First-principles data

Pd-Au compound PdAu (Fd3̄m); r²SCAN; E_form -0.07 eV/atom
Fe-Pt-Zn compound Fe₂Pt₅Zn (I4/mmm), spins ferromagnetic; mBEEF; E_form -0.39 eV/atom
Na4HgP2 (R-3m); PBEsol; E_form -0.35 eV/atom
Ni-Ag compound NiAg₄ (Immm); r2SCAN+rVV10; E_form 0.17 eV/atom
Rh₃Te₂ (rhodium telluride) (R32); PBEsol; E_form -0.18 eV/atom
β-Ga2O3 (C2/m); PBEsol; E_form -1.97 eV/atom [observed: formation enthalpy = -1089.1 kJ/mol (monoclinic, 298 K)]
Ta-W-Ru compound TaW₂Ru (Fm3̄m); RPA@r2SCAN; E_form 0.12 eV/atom
VMo₂TaO₈ (vanadium molybdenum tantalum oxide) (P3m1); rev-vdW-DF2; E_form -2.19 eV/atom
Mn-Fe-Sn compound Mn₂FeSn (P4/mmm); RPA@PBEsol (remark: doubtful: it includes the strain energy of another functional's geometry); E_form 0.05 eV/atom
Ca-Pd-Al-Ga compound CaPd₅AlGa (I4mm); PBEsol; E_form -0.73 eV/atom
Y4SiGeTe2 (Imma), Imma order with 46% unlike pairs; PBEsol; E_form -1.20 eV/atom
Mg₂InVO₆ (magnesium indium vanadium oxide) (R3); RPA@r2SCAN (remark: doubtful: it includes the strain energy of another functional's geometry); E_form -2.46 eV/atom
Zr₂VCr₂N₅ (zirconium vanadium chromium nitride) (R3m); r²SCAN (remark: doubtful: it includes the strain energy of another functional's geometry); E_form -1.27 eV/atom
W5S8 (C2/m); LDA (remark: doubtful: it includes the strain energy of another functional's geometry); E_form -0.80 eV/atom
Cu-Rh-Ni-Al compound Cu₄Rh₂NiAl₇ (C2/m); HSE06; E_form -0.63 eV/atom
Rb₂TlLuCl₆ (rubidium thallium lutetium chloride) (P4/mmm); r²SCAN; E_form -2.02 eV/atom
Si₂H₇N₃O₂ (P1̄); r2SCAN+D3(BJ); E_form -0.21 eV/atom
Rb₂CuCrI₆ (rubidium copper chromium iodide) (P3̄m1); PBEsol; E_form -0.92 eV/atom
Cd₃PCl₃ (Pm); PBEsol; E_form -0.72 eV/atom
VPd6In (P4/mmm); r²SCAN; E_form -0.40 eV/atom
Pd₂AgGe (palladium silver germanide) (P4/mmm); HSE06 (remark: doubtful: it includes the strain energy of another functional's geometry); E_form -0.29 eV/atom
V-Co-Fe compound VCoFe (P4/nmm); MACE-MPA-0 (machine-learned potential); E_form -0.06 eV/atom
copper indium diselenide (CuInSe₂) (Ima2), Ima2 order; r²SCAN; E_form -0.53 eV/atom [observed: CuInSe2 (I-42d): formation enthalpy = -200 kJ/mol]
Yb₂PdPtSb₂ (ytterbium palladium platinum antimonide) (P4̄m2); mBEEF; E_form -1.10 eV/atom